Computed values

With DFT (r2SCAN), we obtain for the (100) surface of Li3NbO4 (space group I4/mmm) (10.2 Å film) a CBM depth below vacuum of 4.54 eV.
With DFT (PBEsol), we obtain for the (100) surface plane of Hf6MoAl (space group I4/mmm, No. 139) (4.5 Å film) a surface formation energy of 1.81 J m-2.
With DFT (r2SCAN), we obtain for a neutral P vacancy (4-fold site) in CsCd4P3 (space group P4/mmm) (32-atom cell, from the pure elements) (remark: doubtful) a formation energy E_f of 1.65 eV.
Calculations on Mg4SeO3 (space group Pm-3m, No. 221) with DFT (PBEsol) yield a bulk modulus of 110 GPa.
Calculations on BaAlP2O8 (space group P-3m1, No. 164) with MACE-MPA-0 (machine-learned potential) yield an enthalpy of formation of -2.72 eV atom⁻¹.
With OFR2, we obtain for a P(Se) center (site 1 of 5) in Pt4SSe5Te2 (space group P3m1, No. 156) (1 in 15) (remark: doubtful: it includes the strain energy of another functional's geometry) a substitution energy of 0.25 eV.
With hybrid DFT (HSE06), we obtain for an In(Zn) center (next to 2 S and 2 Se) in Cd2Zn3S2Se3 (space group Imm2, No. 44) (1 in 9) (remark: doubtful: a hybrid seldom loses a moment, so this one has probably kept a false state from its start) a computed maximum gap around the Fermi energy of 1.636 eV, a computed energy gap between occupied and unoccupied states of 0.000 eV, a total magnetic moment per cell of 0.000 μ_B and a largest local spin magnetic moment μ_spin of 0.000 μ_B.
Calculations on Fe5Co (space group P2/m, No. 10) with DFT (r2SCAN) yield a density of states within about 0.4 eV of the Fermi energy of 0.574 states/eV per atom, a spin polarisation near the Fermi level of -49.32 %, a Hill-averaged shear modulus G_H of 79.96 GPa, an E_Hill of 210.6 GPa, a largest local spin magnetic moment μ_spin of 2.874 μ_B and a VRH Poisson's ratio of 0.317.
With DFT (r2SCAN), we obtain for a (110)-oriented film of Zr3Ti2Zn (about 9 Å thick) a density of states within about 0.2 eV of the Fermi energy of 1.401 states/eV per atom.
Calculations on Cl substituting for Se in stannite Cu2CdGeSe4 (space group I-42m) (1 in 16) with BEEF-vdW (remark: doubtful: the moment doesn't fit the electron count, so bands are partly filled on this k-mesh) yield a total magnetic moment per cell of 0.849 μ_B and a largest local spin magnetic moment μ_spin of 0.139 μ_B.
With HISS, we obtain for a neutral V(Sc) center (next to 4 As and 2 Se) in Sc5As4Se (space group I4/m, No. 87) (30-atom cell) a density of states within about 0.4 eV of the Fermi energy of 0.056 states/eV per atom.
With DFT (r2SCAN), we obtain for a Ge(Al) center in τ-manganese aluminum (1 in 16) (remark: doubtful: the k-mesh, or the interpolation on it, may be too coarse) a relative change in volume per atom of 0.973 %.
With DFT (r2SCAN), we obtain for O substituting for N (next to 3 Hf and 3 Sc) in Sc5Hf3N8 (space group R-3m) (1 in 16) a substitution energy of -1.49 eV.
With PET-OMat-S (machine-learned potential), we obtain for Ti6CrMnIr4 (space group Amm2, No. 38) a Hill-averaged shear modulus G_H of 95.74 GPa, an E_Hill of 248.7 GPa, an ω_max(Γ) of the simulation cell of 367.3 1/cm, a mixing energy relative to Ti6CrMn5 and Ti6CrIr5 in the Cmmm structure of -73.32 meV/atom, a VRH Poisson's ratio of 0.299 and a speed of sound (longitudinal, polycrystalline) of 5.482 km s⁻¹.
Calculations on WMo2Ge6 (space group Fmmm, No. 69) with r²SCAN-L (remark: doubtful: it includes the strain energy of another functional's geometry) yield an enthalpy of formation of 0.04 eV atom⁻¹.
With DFT (PBEsol), we obtain for a (001)-oriented film of Au2Cu3 (about 15 Å thick, with Ag for the outermost Au) a mean nearest-neighbor separation of 2.558 angstrom, a thickness between the outermost atoms of 12.73 angstrom and a distance from a substituted site to the nearest host atom in the film of 2.640 angstrom.
With BEEF-vdW, we obtain for the (100) surface plane of U2Ir2Sn (space group P4/mbm, No. 127) (3.8 Å film) a work function Φ of 3.68 eV.
With r²SCAN+rVV10, we obtain for InGaSb2 (space group I-42d, No. 122) (remark: doubtful: it includes the strain energy of another functional's geometry) an enthalpy of formation of -0.20 eV atom⁻¹.
With r²SCAN+D3(BJ), we obtain for La3ZnN (space group R-3c, No. 167) a density of states within about 0.2 eV of the Fermi energy of 0.422 states/eV per atom.
Calculations on Y3Ru3Ga8 (space group C2/m, No. 12) with DFT (r2SCAN) yield a density of states within about 0.4 eV of the Fermi energy of 0.489 states/eV per atom.
As measured, Ni2B (I4/mcm) has a band gap of 0 eV (metallic, no gap). Calculations on dinickel boride (space group I4/mmm, No. 139) with optB88-vdW yield a computed bandgap of 0.00 eV.
With DFT (PBEsol), we obtain for a Ti(Cr) center in Cr2Pd9Zn (space group P4/mmm, No. 123) (1 in 8) (remark: not the ground state) an a-axis length of 3.840 angstrom, a lattice parameter c of 11.54 angstrom, a doped-site bond distance d_avg, averaged over the 12 nearest neighbours of 2.711 angstrom and a relative change in volume per atom of 0.301 %.
Calculations on the (001) surface plane of YbFe4Ge2 (space group P42/mnm, No. 136) (9.4 Å film) with BEEF-vdW (remark: 4f moments left out) yield a density of states within about 0.2 eV of the Fermi energy of 0.944 states/eV per atom, a spin polarisation near the Fermi level of -49.03 % and a largest local spin magnetic moment μ_spin of 2.348 μ_B.
With PET-OMat-S (machine-learned potential), we obtain for a Hf(Ti) center in Ti2VMo2 (space group R-3m, No. 166) (1 in 14) a substitution energy of 0.41 eV.